{"formula": "Pb4SeS2", "sg": "C2/m", "xc": "DFT-LDA", "density of states within about 0.4 eV of the Fermi level [states/eV per atom]": 0.342}
{"formula": "In6Ga2N5As3", "sg": "P3m1", "case": "O_i^{0}, cell size N_atoms = 48", "xc": "r2SCAN+D3(BJ)", "remark": "doubtful: the cells may differ in a second way, such as a distortion that only some of them made, so their differences needn't come from the stated change", "density of states within about 0.4 eV of the Fermi level [states/eV per atom]": 0.103}
{"formula": "φ-AgIn2", "case": "Y_Ag, 25% Y substitution", "xc": "SCAN+rVV10", "density of states within about 0.4 eV of the Fermi level [states/eV per atom]": 0.394}
{"formula": "Ti4Ni2P3", "sg": "Amm2", "xc": "OFR2", "density of states within about 0.4 eV of the Fermi level [states/eV per atom]": 0.571}